Simulation summary

Hf(NEtMe)4 adsorbed on bare TiN(111), ending in Ti, coverage 0.68 per nm², intact by vdW-DF2 (remark: the same calculation in r2SCAN+rVV10 missed its lab check; at best metastable, as a reacted form is lower in r2SCAN+rVV10) => E$_{ads}$ (negative for stable adsorption) -1.56 eV
amorphous In-Ga mixed oxide with a molar In-to-Ga ratio of 1:2, O atom (bonded to 2 In and 1 Ga; 3.06 Å from the defect) at an O vacancy (charge 0; the missing O was bonded to 3 Ga; nearest metals Ga at 1.6 Å, Ga at 1.7 Å, Ga at 2.3 Å, Ga at 2.9 Å and Ga at 3.1 Å) by DFT (r2SCAN) (remark: such values missed their lab check; a learned potential made the glass) => NQCC C_Q for ¹⁷O 2.97 MHz, asymmetry parameter η of the electric field gradient tensor 0.88
electron attachment to an isolated SnCl$_{3}$(O$_{2}$CH) molecule with dissociation into neutral SnCl$_{3}$ and the O$_{2}$CH⁻ anion by CCSD(T)//ωB97X-D3(BJ) (remark: not checked against measurements) => minimum energy thermochemically required for the reaction at 0 K 0.26 eV
planar-constrained hexagonal h-Al$_{0.75}$Sc$_{0.25}$N doped with Si on 6.25% of cation sites and charge-balanced by 2.08% cation vacancies, clamped to the wurtzite phase's (0001) plane at -2% biaxial strain, one quasi-random Al32Sc12Si3N48 cell by DFT (PBEsol) (remark: not checked against measurements) => energy relative to the wurtzite film 376.5 meV per formula unit
gaseous TeCl(NiPr2), name: chloro(diisopropylamido)tellurium by binary-encounter-Bethe (BEB) theory on Hartree-Fock orbitals with an ωB97M-V threshold (remark: not checked against measurements) => total electron-impact ionization cross section at 70 eV 25.5 Å², total electron-impact ionization cross section at 100 eV 24.5 Å², total electron-impact ionization cross section at 200 eV 19.2 Å², total electron-impact ionization cross section at 500 eV 11.1 Å², total electron-impact ionization cross section at 1000 eV 6.68 Å²
Si vacancy with added 2 H near the interface of pseudomorphic Si0.75Ge0.25 on Si(001), 3.4 Å into the Si0.75Ge0.25 from interface 1 by hybrid DFT (HSE06) (remark: one site in one model; not checked against measurements) => E$_{b}$ relative to 2 free H atoms (positive if bound), at fixed charge q = -2 4.95 eV, energy gained on binding 2 isolated hydrogen atoms, Fermi level at mid-gap of Si$_{0.75}$Ge$_{0.25}$ 5.87 eV, E$_{b}$ relative to 2 isolated H atoms (E$_{b}$ > 0 if bound), E$_{F}$ at the conduction band minimum of Si$_{0.75}$Ge$_{0.25}$ 5.14 eV
gaseous C2Cl4, name: tetrachloroethylene by binary-encounter-Bethe (BEB) theory on G0W0 levels//ωB97X-D3(BJ) (remark: not checked against measurements) => electron energy at the ionization cross section maximum 71 eV
aqueous cleavage of the Si-B bond of SiH2(OH)-BH3⁻ (a cluster model of boron-doped silicon) by HF with H3O⁺, 3 further explicit waters, etchant at 1 mol/L, its parts already together, direct path with no adduct by PBE0-D3(BJ)/SMD//B3LYP-D4 (remark: this method missed its lab check; the change with temperature is unreliable) => log10 of the per-bond transition state theory rate in s⁻¹ at 80 °C with 1 M preformed etchant complex 2.8
triniobium aluminide (Nb$_{3}$Al) in Pm$\bar{3}$n, freestanding nanowire (growth direction [110], diameter 0.58 nm), 11 atoms per repeat, as Al3Nb8 by RPBE on rescaled r2SCAN geometries (remark: partly reconstructed from the ideal cut; functionals differ widely on its moments) => Fermi-level DOS per atom 0.733 states/(eV atom)
bare monoclinic HfO2(001), surface Hf atom (bonded to 5 O, and to P of the adsorbate; 0.9 Å below the adsorbate-free surface's top heavy atom) beside intact adsorbed PH3, coverage 0.95 per nm² by r2SCAN ΔSCF on r2SCAN+rVV10 geometries (remark: its lab check passed, but had no case like this; the surface is metastable, as it has a lower form; less sure for a transition metal in a compound) => binding energy offset of the hafnium 4f7/2 photoemission peak from the substrate's own peak -0.05 eV, Hf 4f7/2 initial-state shift vs. the substrate line -0.13 eV, final-state contribution to the Hf 4f7/2 core-level shift relative to the substrate peak 0.08 eV
intermediate state in Ge-Se bond cleavage by HF(aq) in GeSe modeled as the cluster GeH$_{2}$(OH)-SeGeH$_{3}$, 3 further explicit waters, etchant at 1 mol/L, associative path; at this point: adduct by ωB97M-V/SMD//B3LYP-D4 => Wiberg bond order between the central Ge and the leaving Se 0.66, IAO net charge q(Ge) of the central atom 0.98 e, partial charge on the leaving selenium from intrinsic atomic orbital analysis -0.59 e, Wiberg bond index (WBI) for the new Ge-F bond 0.36
elemental ruthenium (Ru) in Fm$\bar{3}$m, under a constant hydrostatic pressure of 8 GPa, in tension along [100], other stresses relaxed, stress and strain counted from the hydrostatic state by DFT (r2SCAN) (remark: past the first instability in r2SCAN) => transverse strain along [010] at 10% tensile strain -2.7 %, transverse strain along [010] at 12.5% tensile strain -3.2 %, transverse strain along [010] at 15% tensile strain -3.6 %, transverse strain along [010] at 17.5% tensile strain -4.1 %, transverse strain along [010] at 20% tensile strain -4.6 %, transverse strain along [010] at 22.5% tensile strain -5.1 %
amorphous In-Ga mixed oxide with a molar In-to-Ga ratio of 3:1, H atom (of a hydroxyl; nearest O at 0.984 and 2.61 Å; its O has Ga at 1.95 Å (which has 6 O), In at 2.18 Å (6 O); H at 1.48 Å) at two interstitial H from a split H2 (charge 0; as one H on metal and a hydroxyl; the metals nearest to either H are In at 1.9 Å, In at 2.4 Å, Ga at 2.4 Å, In at 2.5 Å and In at 2.9 Å) by LAK on r2SCAN geometries (remark: such values missed their lab check, which had only other elements; a learned potential made the glass) => ²H quadrupole coupling constant C_Q 0.236 MHz, asymmetry parameter η of the electric field gradient tensor 0.12
N dangling bond (backed by two Si and one Ga) near the interface of Si$_{3}$N$_{4}$ on the polar faces of GaN, 1.3 Å into the amorphous Si3N4 from interface 1, the Ga face, (0001), of GaN against Si3N4 by hybrid DFT (HSE06) (remark: one site in one model) => total spin moment in charge state +1 0.00 μ_B, shortest interatomic distance from the N atom to a bonded neighbour, Si, charge state +1 1.728 Å, IAO partial charge on N (charge state +1) -0.99 e
amorphous Ga-Zn oxide (Ga:Zn = 5:1), Ga atom (bonded to 5 O; 3.45 Å from the defect) at an O vacancy with one H 2.1 Å away (charge -1; as H on metal; the missing O was bonded to 3 Ga; the metals nearest to the vacant site are Ga at 1.5 Å, Ga at 1.7 Å, Ga at 2.5 Å, Ga at 3.5 Å and Zn at 3.5 Å) by LAK on r2SCAN geometries (remark: such values missed their lab check; a learned potential made the glass; metals trap two of the electrons) => nuclear quadrupole coupling constant C_Q of ⁷¹Ga 10.9 MHz
wurtzite gallium mononitride in P6$_{3}$mc, nearest-neighbor In$_{Ga}$–V$_{Ga}$ pair, net spin 2 μB at charge +1 and 3 μB at charge 0 by HISS (remark: the same atoms are lower as another defect; may be a broken-symmetry spin state; the spin is unsure; such values missed their lab check) => vertical PL energy, conduction band electron captured by the defect at q = +1 2.25 eV, vertical optical ionization energy, electron to the conduction band, initial charge state 0 3.51 eV, vertical emission energy for radiative hole capture at charge state 0 0.55 eV, vertical absorption energy for exciting a valence band electron to the defect at charge +1 1.81 eV
Ni/Ir(100), single adatom at a close-packed step by transition-state theory on PBEsol with r2SCAN+rVV10's prefactor (remark: the same calculation in r2SCAN+rVV10 missed its lab check on barriers; functionals disagree on its spin) => per-path rate constant for adatom hopping on the terrace at 25 °C 0.0017 s⁻¹, per-path rate constant for adatom hopping on the terrace at 100 °C 2.1 s⁻¹, per-path rate constant for adatom hopping on the terrace at 250 °C 6800 s⁻¹, per-path rate constant for adatom hopping on the terrace at 400 °C 610000 s⁻¹
P occupying a lattice site of Si with additional H near the interface between a film of HfO$_{2}$ and its Si(001) substrate, 0.4 Å into the Si from interface 1, the upper (001) face of Si against HfO2 by HISS (remark: one site in one model; not checked against measurements) => binding energy of H relative to a free H atom (positive if bound), charge state 0 before and after binding 3.18 eV
Ni$_{2}$Al$_{3}$ in P$\bar{3}$m1, Cu diffusion via vacancies, on Ni's site, paired with a vacancy of Ni by RPBE on r2SCAN geometries (remark: not checked against measurements; activation energies built on it missed their lab check) => in-plane migration barrier, (001) plane 2.55 eV, upper-bound activation energy for migration in three dimensions 2.56 eV, peak energy of the highest impurity–vacancy exchange step, measured from the most strongly bound impurity–vacancy pair 1.75 eV
cubic boron monoarsenide, Cr$_{B}$, net spin 2 μB at charge +1 and 3 μB at charge 0 by DFT (r2SCAN) (remark: may be a broken-symmetry spin state; this method missed its lab check) => (0/+) thermodynamic transition level above the valence band edge 0.30 eV, (0/+) thermodynamic transition level below the conduction band edge 1.08 eV
(101)-oriented alpha-cristobalite SiO$_{2}$ with 4.9 Q3 Si-OH surface sites per nm², band of the antisymmetric deformation of CH3 bonded to C (6 modes per cell) at the reacting site after the step O-H* + Hf(OEt)4 → O-Hf(OEt)3* + EtOH, 1.6 nm² cell by DFT (PBEsol) (remark: such values missed their lab check in r2SCAN+rVV10; the product may have lower forms) => intensity-weighted band center in the harmonic approximation 1411 cm-1
SiH$_{2}$I$_{2}$ on Si-terminated C54 TiSi$_{2}$(111) with a preadsorbed bromine density of 8.8 × 10¹⁴ atoms/cm², 1.36 nm² cell by optB88-vdW//rev-vdW-DF2 (remark: the same calculation in rev-vdW-DF2 missed its lab check on clean surfaces; the surface itself rearranges; the layer rearranges into a lower form than its reference; a pose with a barely broken bond is lower; an adsorbed state may be short-lived; it may split as it lands; the layer has a lower arrangement that the search missed; the search may have missed a lower arrangement of the layer; may include a further rebuilding of the surface; the layer is metastable; it binds differently on the clean surface) => shift in adsorption energy vs. the clean surface (positive if weaker) 0.02 eV
V2AlC in P63/mmc, interstitial B, most stable site, B next to 3 Al and 3 V, B taken from α-rhombohedral B by PBEsol on rescaled r2SCAN geometries (remark: not checked against measurements) => E$_{sol}$ (no ZPE) 1.81 eV
(110) facet of α-PdCl$_{2}$, reaction Pd(DME)* + 2 Cl* → Pd vacancy + PdCl2(DME)(g) (DME = 1,2-dimethoxyethane) at a top Pd atom (originally bonded to 4 Cl), 1.55 nm² cell by r2SCAN+rVV10 (remark: not checked against measurements; a state may be metastable) => energy cost of releasing the etch product from the surface into the gas phase 3.17 eV
reaction MoH2Cp2* + H* → MoH2(Cp)* + CpH* on Si-terminated tetragonal MoSi2(112) precovered with 7.3 H per nm², 1.65 nm² cell by harmonic transition-state theory on r2SCAN+rVV10//rev-vdW-DF2 (remark: the same calculation in rev-vdW-DF2 missed its lab check on clean surfaces' barriers; the surface itself rearranges; the path may rise further; only an estimate, as no saddle converged; may be too fast, as any rise to the separated fragments isn't counted) => log10 of the forward reaction rate per site in s⁻¹ at unit coverages and 200 °C -6.5, log10 of the forward reaction rate per site in s⁻¹ at unit coverages and 300 °C -3.2, log10 of the forward reaction rate per site in s⁻¹ at unit coverages and 400 °C -0.9
vitreous InGaZnO$_{4}$, reaction Ga-O + CH3OH → Ga-OCH3 + H-O of one molecule with one Ga-O bond, at one 1.84 Å bond picked for a low product, with the attacked Ga bonded to 4 O, and the leaving O to 2 Ga and 1 Zn at angles of 111° and 123° to the bond by PBE0-D3(BJ) on r2SCAN+rVV10 geometries (remark: the same calculation in r2SCAN+rVV10 missed its lab check on reaction energies; a learned potential made the glass; other bonds change too; the search is unsure in glasses with a metal) => ΔE$_{r}$ with respect to the isolated gas molecule and the empty glass host (exothermic if < 0) 0.10 eV
amorphous Ga-Zn mixed oxide with a molar Ga-to-Zn ratio of 1:5, H atom (neighbours Zn at 1.68 Å (which has 3 O), Zn at 1.68 Å (3 O); nearest O at 2.83 and 2.91 Å) at an O vacancy holding one H (charge 0; as H on metal; the missing O was bonded to 4 Zn; nearest metals Zn at 2.0 Å, Zn at 2.0 Å, Zn at 2.1 Å, Zn at 2.3 Å and Zn at 3.5 Å) by LAK on r2SCAN geometries (remark: not checked against measurements; a learned potential made the glass; it may ionize in a larger cell; this form is never the stable one in HSE06) => ¹H isotropic hyperfine coupling constant 66.7 MHz, smallest-magnitude principal value of the ¹H hyperfine tensor 62.9 MHz, second-strongest principal hyperfine coupling to the hydrogen-1 nucleus 63.5 MHz, A$_{max}$(¹H) (hyperfine principal value of largest magnitude) 73.8 MHz
bixbyite diindium trioxide, nearest-neighbor Si$_{In}$–Si$_{In}$ pair, charge +2, C1 symmetry, local vibrational mode: the 2nd highest of 8 found about its light atoms, mainly a stretch of O-Si by DFT (r2SCAN) (remark: its lab check passed, but had no case like this; further local modes may be missing) => harm. freq. 805 cm-1, harmonic frequency with ³⁰Si replacing ²⁸Si at both Si sites of the defect 797 cm-1, harmonic vibrational frequency with ¹⁸O substituted for ¹⁶O at an O site 1.67 Å from the defect Si atom 790 cm-1
the aqueous cleavage of the Si-O bond of Si(OH)2-O in the ring Si(OH)2O(SiH2O)4 (a cluster model of SiO2) by OH⁻ with N(CH3)4⁺, 3 further explicit waters, etchant at 1 mol/L, its parts already together, associative path by r2SCAN-D4/SMD//B3LYP-D4 (remark: this method missed its lab check; the change with temperature is unreliable) => log10 of the per-bond transition state theory rate in s⁻¹ at 80 °C with 1 M preformed etchant complex 3.2
β-PbF$_{2}$(111) surface, reaction Pb(acac)* + F* + Sn(acac)2(g) → Pb(acac)2* + SnF(acac)(g) at a top Pb atom (originally bonded to 7 F), 1.35 nm² cell by rev-vdW-DF2//r2SCAN+rVV10 (remark: not checked against measurements; a state may be metastable; may include a rearrangement of the surface) => ΔE of ligand uptake -0.22 eV
Dy2O3 in Ia-3, Au on Dy's site, on the 24d site with 6 O neighbours at a mean 2.28 Å by hybrid DFT (HSE06) => nearest-neighbour Au–O distance, charge state -4 2.44 Å, Au dopant offset from the lattice site at q = -4 1.27 Å
α-aluminum(III) oxide, Mg$_{Al}$, charge -1, C3 symmetry, atom: the defect's Mg, with 6 O as neighbours by PBEsol at r2SCAN's lattice => largest wavenumber from the one-atom partial Hessian (rest of the lattice frozen) 447 cm-1